## titanium monosilicide [Pnma], iridium impurity atoms dissolved, chemical potentials bounded by the elemental phases or spontaneous vacancy formation, competing compounds not considered
optB86b-vdW on r2SCAN geometries results
remark: not checked against measurements
equilibrium activation energy of diffusion as an interstitial, from its most stable site (Ti-rich): 5.37 eV
equilibrium activation energy of diffusion as an interstitial, from its most stable site (Si-rich): 4.39 eV

## Hf [P63/mmc], dissolved Pd
PBEsol on r2SCAN geometries results
remark: the same calculation in r2SCAN missed its lab check
equilibrium activation energy of diffusion as an interstitial, from its most stable site: 2.40 eV

## nickel disilicide [Fm-3m], vanadium impurity atoms dissolved, chemical potentials bounded by the elemental phases or spontaneous vacancy formation, competing compounds not considered
RPBE on r2SCAN geometries results
remark: not checked against measurements; this route is in doubt
equilibrium activation energy of diffusion as an interstitial, from its most stable site (Ni-rich): 4.94 eV
equilibrium activation energy of diffusion as an interstitial, from its most stable site (Si-rich): 4.94 eV

## dimolybdenum carbide [Pbcn], antimony impurity atoms dissolved, chemical potentials bounded by the elemental phases or spontaneous vacancy formation, competing compounds not considered
r²SCAN results
remark: not checked against measurements
equilibrium activation energy of diffusion as an interstitial, from its most stable site (Mo-rich): 4.34 eV
equilibrium activation energy of diffusion as an interstitial, from its most stable site (C-rich): 4.59 eV

## tungsten semicarbide [P-31m], antimony impurity atoms dissolved, chemical potentials bounded by the elemental phases or spontaneous vacancy formation, competing compounds not considered
r²SCAN results
remark: not checked against measurements; a lower, disordered structure isn't counted; this route is in doubt
equilibrium activation energy of diffusion as an interstitial, from its most stable site (W-rich): 4.83 eV
equilibrium activation energy of diffusion as an interstitial, from its most stable site (C-rich): 4.87 eV

## Nb4N3 [I4/mmm], magnesium impurity atoms dissolved, chemical potentials bounded by the elemental phases or spontaneous vacancy formation, competing compounds not considered
r²SCAN results
remark: not checked against measurements
equilibrium activation energy of diffusion as an interstitial, from its most stable site (Nb-rich): 9.03 eV
equilibrium activation energy of diffusion as an interstitial, from its most stable site (N-rich): 10.66 eV

## cobalt disilicide [Fm-3m], gallium impurity atoms dissolved, chemical potentials bounded by the elemental phases or spontaneous vacancy formation, competing compounds not considered
r²SCAN results
remark: not checked against measurements; a lower, disordered structure isn't counted; this route is in doubt
equilibrium activation energy of diffusion as an interstitial, from its most stable site (Co-rich): 4.52 eV
equilibrium activation energy of diffusion as an interstitial, from its most stable site (Si-rich): 3.90 eV

## molybdenum monocarbide [P-6m2], lithium impurity atoms dissolved, chemical potentials bounded by the elemental phases or spontaneous vacancy formation, competing compounds not considered
optB86b-vdW on r2SCAN geometries results
remark: not checked against measurements
equilibrium activation energy of diffusion as an interstitial, from its most stable site (Mo-rich): 3.68 eV
equilibrium activation energy of diffusion as an interstitial, from its most stable site (C-rich): 3.68 eV

## titanium [P6_3/mmc], iron impurity atoms dissolved
optB86b-vdW on r2SCAN geometries results
remark: the same calculation in r2SCAN missed its lab check
equilibrium activation energy of diffusion as an interstitial, from its most stable site: 0.66 eV

## titanium disilicide [Cmcm], osmium impurity atoms dissolved, chemical potentials bounded by the elemental phases or spontaneous vacancy formation, competing compounds not considered
r²SCAN results
remark: not checked against measurements
equilibrium activation energy of diffusion as an interstitial, from its most stable site (Ti-rich): 5.11 eV
equilibrium activation energy of diffusion as an interstitial, from its most stable site (Si-rich): 4.40 eV

## trinickel silicide [Pm-3m], iron impurity atoms dissolved, chemical potentials bounded by the elemental phases or spontaneous vacancy formation, competing compounds not considered
RPBE on r2SCAN geometries results
remark: not checked against measurements
equilibrium activation energy of diffusion as an interstitial, from its most stable site (Ni-rich): 3.95 eV
equilibrium activation energy of diffusion as an interstitial, from its most stable site (Si-rich): 4.03 eV

## Nb2N [P-31m], dissolved Zn, rich limits set by the pure elements or spontaneous vacancies, ignoring other compounds
PBEsol on r2SCAN geometries results
remark: not checked against measurements
equilibrium activation energy of diffusion as an interstitial, from its most stable site (Nb-rich): 3.68 eV
equilibrium activation energy of diffusion as an interstitial, from its most stable site (N-rich): 5.29 eV

## iridium monosilicide [Pnma], silver impurity atoms dissolved, chemical potentials bounded by the elemental phases or spontaneous vacancy formation, competing compounds not considered
r²SCAN results
remark: not checked against measurements
equilibrium activation energy of diffusion as an interstitial, from its most stable site (Ir-rich): 2.95 eV
equilibrium activation energy of diffusion as an interstitial, from its most stable site (Si-rich): 4.42 eV

## ZrB2 [P6/mmm], dissolved Au, rich limits set by the pure elements or spontaneous vacancies, ignoring other compounds
optB86b-vdW on r2SCAN geometries results
remark: not checked against measurements; may not be converged with the cell's size; this route is in doubt
equilibrium activation energy of diffusion as an interstitial, from its most stable site (Zr-rich): 10.30 eV
equilibrium activation energy of diffusion as an interstitial, from its most stable site (B-rich): 10.20 eV

## zirconium monocarbide [Fm-3m], iridium impurity atoms dissolved, chemical potentials bounded by the elemental phases or spontaneous vacancy formation, competing compounds not considered
optB86b-vdW on r2SCAN geometries results
remark: not checked against measurements
equilibrium activation energy of diffusion as an interstitial, from its most stable site (Zr-rich): 4.97 eV
equilibrium activation energy of diffusion as an interstitial, from its most stable site (C-rich): 6.16 eV

## tungsten mononitride [Pm-3m], sodium impurity atoms dissolved, chemical potentials bounded by the elemental phases or spontaneous vacancy formation, competing compounds not considered
optB86b-vdW on r2SCAN geometries results
remark: not checked against measurements
equilibrium activation energy of diffusion as an interstitial, from its most stable site (W-rich): 6.71 eV
equilibrium activation energy of diffusion as an interstitial, from its most stable site (N-rich): 6.71 eV